First-principles data

Formula, Space group, System, Theory, Remark, Result
1T-HfS₂, No. 164, Cl_S center, r2SCAN+rVV10, -, "Q_Bader(Cl), q = +1 -0.71 e"
low-density a-InGaZnO₄ (ρ = 4.75 g/cm³), -, "O atom (bonded to 2 Ga; to 1 In and 2 Ga without the defect; 3.57 Å from the defect) at an O vacancy holding one H (charge -1; as H on metal; the missing O was bonded to 2 In and 1 Ga; nearest metals Ga at 1.9 Å, In at 2.0 Å, In at 2.2 Å, Zn at 3.3 Å and Zn at 3.4 Å)", r2SCAN meta-GGA, "not checked against measurements; a learned potential made the glass; the structure isn't a minimum in HSE06; metals trap two of the electrons, and in HSE06 such forms are almost never as stable as charge +1; without the cell's charged background, about 0.2 eV higher per unit of positive charge; with the core hole its sign may differ", "initial-state ΔBE(O 1s) vs. the O mean in the defect-free film -0.72 eV; O 1s binding energy shift in the initial-state approximation, relative to the same atom without the defect -0.94 eV"
α-Al₂O₃, No. 167, "V_O center, q = -1, S = 1/2, approximately C1 symmetry", PBEsol on HSE06 geometries, this charge is never the stable one, total spin population on the Al atoms 0.68 electrons; total spin population on the O atoms 0.32 electrons
periclase (MgO), -, "F_O–F_O pair, most stable configuration of each charge state", r2SCAN meta-GGA, the pair may not be bound; not checked against measurements, "lowest eigenvalue of the elastic dipole tensor in charge state +2, with the Fermi level at the VBM (positive for lattice expansion) 5.5 eV; elastic dipole P_mid (intermediate eigenvalue, positive for outward expansion of the crystal), charge +2, E_F = VBM 6.0 eV; largest principal value of the elastic dipole tensor in charge state +2 with the Fermi level at the VBM (positive for lattice expansion) 6.4 eV"